1. gaseous PtCl2(cod), name: dichloro(1,5-cyclooctadiene)platinum: G0W0@ωB97X-D3(BJ)//ωB97X-D3(BJ) (remark: not checked against measurements) binding energy of occupied level 7, counted from the highest, with levels of like energy grouped 11.5 eV, binding energy of occupied level 8, counted from the highest, with levels of like energy grouped 12.0 eV, binding energy of occupied level 9, counted from the highest, with levels of like energy grouped 12.2 eV, binding energy of occupied level 10, counted from the highest, with levels of like energy grouped 12.4 eV, binding energy of occupied level 11, counted from the highest, with levels of like energy grouped 12.7 eV, binding energy of occupied level 12, counted from the highest, with levels of like energy grouped 12.8 eV
2. bare θ-TaN(0001), ending in Ta, surface Ta atom (bonded to 3 N, and to O and C of the adsorbate; level with the adsorbate-free surface's top heavy atom; Ta-N 2.22 to 2.27 Å, Ta-adsorbate O 2.09 Å, Ta-adsorbate C 2.36 Å) beside reacted acetic acid (split into C2H3O (on Ta), O (on Ta) and H (on Ta)), coverage 1.12 per nm²: PBEsol ΔSCF on r²SCAN+rVV10 geometries (remark: its lab check passed, but had no case like this; the surface is metastable, as it has a lower form; other products may be lower) binding energy offset of the tantalum 4f7/2 photoemission peak from the substrate's own peak -0.10 eV
3. W(110) with 14.2 × 10¹⁴ F atoms/cm² adsorbed onto its 0.5 ML (2×1) phase of threefold-hollow O, removal of one surface atom as WF5(g), 1.13 nm² cell: RPBE//r²SCAN+rVV10 (remark: not checked against measurements; a rebuilt layer, which a real surface needn't reach; an upper bound) energy required for removal at the least strongly held site found, any ligands being taken from the surface 1.32 eV
4. short-circuited metal-ferroelectric-metal capacitor with (001)-oriented Pca21 Hf0.5Zr0.5O2 and RuAl(110) electrodes, 8 cation planes thick, ordered alloy, CsCl-type RuAl strained to fit the film, abrupt single-domain model, polarization counted from cubic fluorite, with 1 O removed for each outermost cation at its top interface, polarized away from the top interface: r²SCAN+rVV10 (remark: not checked against measurements; includes any change in the interface's reconstruction) uncorrected reaction energy for oxygen loss from the stoichiometric interface, referred to O2 at 0 K 3.92 eV per O removed
5. h-BN (P63/mmc), N on B's site next to interstitial H, at the measured lattice, charge -2, spin 1/2, about C1 symmetry, nucleus: B with 3 N at 1.43 to 1.44 Å, 2.39 Å from the atom with the most spin: hybrid DFT (HSE06) (remark: in a test radical the isotropic part was over 25% off the all-electron value) A(¹¹B) principal value (smallest in magnitude) 23.6 MHz, principal ¹¹B hyperfine coupling constant with the second-largest absolute value 24.1 MHz, largest-magnitude principal value of A(¹¹B) 40.6 MHz, core-polarization contribution to the ¹¹B isotropic hyperfine coupling constant -1.65 MHz
6. bare Al(111), C atom (in C4H10AlO; bonded to 3 H and Al) of the adsorbed product of the step AlMe2(OiPr) → AlMe(OiPr)* + Me*, coverage 0.91 per nm²: RPBE ΔSCF on r²SCAN+rVV10 geometries (remark: not checked against measurements; the product may have lower forms; the hole is probably overscreened in this small cell) C 1s core-level shift vs. C bonded to 3 H and Al in gaseous AlMe2(OiPr) (adsorbate-free surface work function added) -1.58 eV
7. amorphous Al2O3/amorphous InGa3Zn2O8 heterostructure, O atom (bonded to 1 H at 0.96 Å, 1 Al at 1.88 Å and 1 Ga at 1.97 Å; bonded to the added H; 0.4 Å into the amorphous Al2O3 from the interface) at an O vacancy with added 2 H (charge +2; 0.9 Å into the amorphous InGa3Zn2O8 from the interface) in a stack: HSE06 ΔSCF (remark: atoms' shifts narrowly missed their lab check; one small model of the interface; includes a wider rearrangement of the stack) ΔBE(O 1s) vs. the interior mean of defect-free amorphous Al2O3 0.78 eV
8. zinc-blende BP (F-43m), Ce on B's site: hybrid DFT (HSE06) minimum Ce–P interatomic distance in charge state 0 2.51 Å, distance of the Ce atom from the lattice site, charge 0 0.85 Å
9. CaF2(111), ligand transfer F* + Hhfac → hfac* + HF, which hands hfac to a top Ca atom (originally bonded to 7 F), 1.52 nm² cell: ωB97M-V//r²SCAN+rVV10 (remark: not checked against measurements) adsorption energy of the unreacted molecule (negative = exothermic) -0.93 eV, energy of the separated products relative to the separated reactants 0.09 eV
10. dimerized (100) surface of Si0.5Ge0.5 with (2×1) periodicity and one chlorine atom adsorbed on each dimer atom, surface Si atom (bonded to 3 Ge, and to O of the adsorbate; 3.2 Å below the adsorbate-free surface's top heavy atom) beside reacted O2 (split into 2 × O (on Si)), coverage 0.82 per nm²: PBEsol ΔSCF on r²SCAN+rVV10 geometries (remark: one random arrangement of the alloy; other products may be lower) binding energy E_b of the silicon 2p3/2 level with respect to the vacuum level of the surface without adsorbates (calibrated to one measured line) 105.98 eV, binding energy offset of the silicon 2p3/2 photoemission peak from the substrate's own peak 0.62 eV
11. thermal ALD of TaSi2 on Si-terminated TaSi2(10-12) from TaH3Cp2, then SiH3CH3, doses: 10 Pa for 2 s then 100 Pa for 10 s, with 5 s purges: a mean-field microkinetic model on r²SCAN+rVV10//rev-vdW-DF2 (worse than guessing on published processes) (remark: this model missed its lab check; the model has no sink for the precursor's carbon, so any that stays limits growth; saturation is unsure, as dense layers rebuild the surface; no growth of TaSi2, with solid C favoured; that may be false, as this functional puts deposition too far uphill) net Si gain per ALD cycle at a substrate temperature of 200 °C 0.00 atoms/nm², net Ta gain per ALD cycle at a substrate temperature of 200 °C 0.00 atoms/nm², net Si gain per ALD cycle at a substrate temperature of 300 °C 0.013 atoms/nm², net Ta gain per ALD cycle at a substrate temperature of 300 °C 0.00 atoms/nm²
12. Th substituting for Ir at the Σ5 (310)[001] symmetric tilt grain boundary in fcc Ir, one Th atom per 0.23 nm² of boundary, pulled along its normal at 0 K with the lateral lattice held, 44-site bicrystal 3.9 Å across at its narrowest with boundaries 14 Å apart: DFT (r2SCAN) (remark: not checked against measurements; the boundary with Th rearranged before its highest stress) change in peak tensile stress relative to the pristine grain boundary -31.5 %
13. gaseous PdCpF, name: (cyclopentadienyl)fluoropalladium: binary-encounter-Bethe (BEB) theory on G0W0 levels//ωB97X-D3(BJ) (remark: not checked against measurements; a ground state's spin is unsure) peak electron-impact TICS 18.6 Å², E(σ_max) for electron-impact ionization 82 eV
14. ordered Hf0.5Zr0.5O2 (Pc, no. 7), vacancy–Sr defect pair (Va_O–Sr_Hf), polar orthorhombic phase, Hf and Zr in alternate (001) planes, charge -1, spin 1/2, on the O site with 2 Hf and 1 Zr at a mean 2.11 Å, about C1 symmetry, nucleus: O with 2 Hf at 2.12 to 2.24 Å and 2 Zr at 2.15 to 2.21 Å, 2.21 Å from the atom with the most spin: hybrid DFT (HSE06) isotropic ¹⁷O hyperfine constant A_iso -11.9 MHz, A_dip(¹⁷O) (A∥ = A_iso + 2A_dip) -1.51 MHz, ¹⁷O nuclear quadrupole coupling e²Qq/h -1.21 MHz, nuclear quadrupole coupling asymmetry η 0.26, atomic spin population (Voronoi partitioning) 0.012 electrons, s-projected spin magnetization within the atom's PAW sphere 0.001 electrons
15. AlN, Na-for-Al substitution, charge 0, spin 1, about Cs symmetry, nucleus: Al with 4 N at 1.87 to 1.91 Å, 1.91 Å from the atom with the most spin, mean of 2 alike: PBEsol on HSE06 geometries (remark: the isotropic part lacks core polarization) a_iso(²⁷Al) -8.86 MHz, b(²⁷Al) = (A_∥ − A_iso)/2 0.39 MHz
16. borophosphosilicate glass (Si28B6P4O75, B:P:Si = 3:2:14), reaction Si-O + H2S → Si-SH + H-O of one molecule with one Si-O bond, at one 1.66 Å bond picked for a low transition state, with the attacked Si bonded to 4 O, and the leaving O to 1 P and 1 Si at an angle of 123° to the bond, with the molecule beside it, before it reacts: r²SCAN+rVV10 (remark: the glass is a bond-switching model; other bonds change too) distance between the attacked Si and the leaving O 1.66 Å, interatomic distance from the attacked Si center to the S of the reacting molecule 3.80 Å, separation between the incoming molecule's S and the transferred H 1.34 Å, distance between the leaving-group oxygen and the transferring hydrogen 3.32 Å
17. orthorhombic Rh2Si (Pnma, no. 62), Co2Si-type structure, axes b < a < c, in shear on (101) along [010], other stresses relaxed: RPBE Cauchy shear stress at 15.8% shear strain 9.33 GPa, Cauchy shear stress at 17.5% shear strain 5.83 GPa
18. gaseous CFClBr, name: bromochlorofluoromethyl radical: G0W0@ωB97X-D3(BJ)//ωB97X-D3(BJ) (remark: not checked against measurements) binding energy of occupied level 1, counted from the highest, with levels of like energy grouped 9.2 eV, binding energy of occupied level 2, counted from the highest, with levels of like energy grouped 11.6 eV, binding energy of occupied level 3, counted from the highest, with levels of like energy grouped 12.0 eV, binding energy of occupied level 4, counted from the highest, with levels of like energy grouped 13.0 eV, binding energy of occupied level 5, counted from the highest, with levels of like energy grouped 13.2 eV, binding energy of occupied level 6, counted from the highest, with levels of like energy grouped 14.0 eV
19. porous OSG (SiCOH) with CH3/Si = 2/3 (Si27C18O45H54 cell), reaction Si-O + H2S → Si-SH + H-O of one molecule with one Si-O bond, at one 1.62 Å bond picked as typical, with the attacked Si bonded to 3 O and 1 C, and the leaving O to 2 Si at an angle of 141° to the bond: transition-state theory on r²SCAN+rVV10 (remark: not checked against measurements; the glass is a bond-switching model; may be several orders of magnitude too high; rough, as the saddle's unstable mode wasn't resolved; no tunnelling or back reaction) log₁₀ k (k in s⁻¹, from the reactant complex, 25 °C) -24.5, log10 of the reaction rate per bond in s⁻¹ at 25 °C, in equilibrium with the gas at 1 bar -26.1
20. m-HfO2, Nb–In defect pair (Nb_Hf–In_Hf), in its lowest form at each charge: DFT (r2SCAN) (remark: its two charges lie on unlike sites or axes; not checked against measurements) (0/-) defect level above the top of the valence band 3.38 eV, pressure coefficient of the (0/-1) transition level relative to the valence band maximum 21 meV/GPa, pressure derivative of the (0/-1) level depth below the conduction-band minimum -16 meV/GPa
21. gaseous WOCl4(py), name: tetrachlorooxo(pyridine)tungsten: ωB97X-D3(BJ) charge on the W atom from Hirshfeld population analysis (HPA) 0.63 e, charge on the O atom from Hirshfeld population analysis (HPA) -0.23 e, Hirshfeld charge on each Cl atom -0.15 e, Hirshfeld charge of the py ligand 0.19 e
22. α-cristobalite SiO2(101) with 4.9 single silanols per nm², reaction O-WCl4* + ZnEt2 → O-WEtCl3* + ZnEtCl (ligand swap with a co-reactant; following O-H* + WCl5 → O-WCl4* + HCl; the grafted W is bonded to one O and one OH of the surface), 1.63 nm² cell: r²SCAN+rVV10 zero-point vibrational contribution to the activation energy out of the adsorbed precursor state -0.04 eV, ZPE correction to the transition state energy, referenced to the separated reactants -0.03 eV, zero-point energy correction to the adsorption energy before reaction 0.01 eV, ZPE contribution to the overall reaction energy, with reactants and products both at infinite separation -0.01 eV
23. SiO2/Si(110), Si atom (bonded to 1 F at 1.59 Å, 2 O at 1.60 to 1.61 Å and 1 Si at 2.32 Å; bonded to the added F; 1.3 Å into the amorphous SiO2 from the interface) at a Si dangling bond (backed by two O and one Si) with added F (charge 0; 1.7 Å into the amorphous SiO2 from the interface) in a stack: HSE06 ΔSCF (remark: atoms' shifts narrowly missed their lab check; one small model of the interface; the frozen core made Si's shifts 12% too large in test molecules; includes this model's interface dipole) silicon 2p core-electron binding energy relative to its average inside the Si with the defect absent 2.76 eV
24. pristine Ru(0001) slab, band of the rock of CH3 bonded to C (the highest in wavenumber of 4 such; one mode per cell) at the reacting site after the step AlMe2(OiPr) → AlMe(OiPr)* + Me*, 1.0 nm² cell: DFT-PBEsol (remark: not checked against measurements; the product may have lower forms) out-of-plane IR intensity per cell 0.5 km/mol
25. Ga2O3 (amorphous), O atom (bonded to 3 Ga; 3.38 Å from the defect) at an O vacancy holding two H (charge 0; as two H on metals; the missing O was bonded to 3 Ga; nearest metals Ga at 1.6 Å, Ga at 2.0 Å, Ga at 2.1 Å, Ga at 3.0 Å and Ga at 3.6 Å): DFT (r2SCAN) (remark: not checked against measurements; a learned potential made the glass; with the core hole its sign may differ) initial-state contribution to the O 1s binding energy shift from the average over O atoms in the defect-free film 0.25 eV, initial-state O 1s core-level binding energy shift relative to the same atom in the defect-free structure 0.12 eV
26. fluorinated monoclinic ZrO2(001) with 7.5 bridging F per nm², recoil ejection of ZrF2 from the surface, kick along the outward normal to the group ZrF2 as a whole with ligands that it shared with its neighbours, which has 4 Zr-O and 2 F-Zr bonds to the surface and whose Zr lies 1.14 Å below the highest atom, 1.07 nm² cell at 0 K: r²SCAN molecular dynamics (remark: not checked against measurements) estimated outward kinetic energy of the ejected ZrF2O after a recoil of 13.88 eV 0.75 eV, estimated outward kinetic energy of the ejected ZrF2O after a recoil of 14.36 eV 1.39 eV, estimated outward kinetic energy of the ejected ZrF2O after a recoil of 23.93 eV 10.84 eV
27. Pca2₁ HfO2 with Al on 6.25% and Ta on 6.25% of the cation sites, (001) film at 0% biaxial strain, one quasi-random Hf28Al2Ta2O64 cell, uniform polarization reversal through the tetragonal structure: r²SCAN+rVV10 (remark: this method missed its lab check; the tetragonal structure is distorted; real films switch at far lower fields) intrinsic coercive field from the maximum slope of the switching path, forward 11.9 MV/cm, E_c (intrinsic, max. path slope, backward) 15.1 MV/cm
28. Al2O3(0001) (α phase, hydroxylated, terminal OH: 5.1 nm⁻², bridging OH: 5.1 nm⁻²), Cl atom (in ClH2Si; bonded to Si; accepting an H bond from O) of reacted SiH2Cl2 (split into ClH3OSi (with OH from the slab, with no bond to the surface) and Cl (on Al)), coverage 0.73 per nm²: r²SCAN+rVV10 (remark: other products may be lower) interatomic distance between bonded Cl and Si atoms 2.08 Å, r(H···A) as hydrogen-bond acceptor from O–H 2.39 Å, Δz above the uppermost heavy atom of the adsorbate-free surface 2.5 Å
29. 4H-SiC (P63mc, no. 186), O–C defect pair (O_i–C_i), net spin 1 μB at charge -1 and 0 μB at charge -2: HISS ΔQ (-1/-2) 2.94 amu^½ Å, maximum displacement of any atom between the q = -1 and q = -2 geometries 0.45 Å
30. gas-phase reaction In(CH3)I2 + HI → InI3 + CH4: CCSD(T)//ωB97X-D3(BJ) (remark: the same calculation in ωB97M-V missed its lab check on activation energies; its basis overbinds saddles with such heavy atoms, so the barrier is probably too low) H(TS) − H(separated reactants) at 298 K on the singlet (S = 0) surface 43.5 kJ mol⁻¹
31. amorphous In-Zn-O with In:Zn = 1:3, In atom (bonded to 5 O; 3.48 Å from the defect) at an O vacancy holding one H (charge -1; as H on metal; the missing O was bonded to 1 In and 3 Zn; nearest metals Zn at 1.5 Å, Zn at 1.9 Å, In at 2.2 Å, Zn at 2.7 Å and Zn at 2.9 Å): HSE06 on r²SCAN geometries (remark: such values missed their lab check, which had only other elements; a learned potential made the glass; it may ionize in a larger cell; metals trap two of the electrons, and in HSE06 such forms are almost never as stable as charge +1) ¹¹⁵In quadrupolar coupling constant C_Q 162 MHz
32. amorphous InGaZnO4 surface carrying 6.9 × 10¹⁴ OH/cm², band of the bend of OH bonded to Ga and In (mixed with the bend of OH bonded to two Zn; the 3rd highest in wavenumber of 3 such; one mode per cell) at the reacting site before the step O-H* + O-AlMe2* → (O)2AlMe* + CH4 (earlier: AlMe3 monomer binds at O-H and loses Me as CH4), 1.2 nm² cell: DFT-PBEsol (remark: not checked against measurements; one small patch, and a learned potential made the glass) out-of-plane IR intensity per cell 0.1 km/mol